{"compound": "[Hg(SO₄)₂(H₂O)₄]²⁻(aq)", "system": "octahedral, singlet, ligand bound by 2 sulfuryl O; ligand, in any protonation state: sulfate", "method": "ωB97M-V/SMD//B3LYP-D4 with no outer waters", "partial charge on Hg from IAO population analysis [e]": 1.49, "average IAO charge per SO₄ ligand [e]": -1.71, "mean net charge per inner-sphere water molecule in the intrinsic atomic orbital basis [e]": -0.02, "IAO charge on the most positive H [e]": 0.418}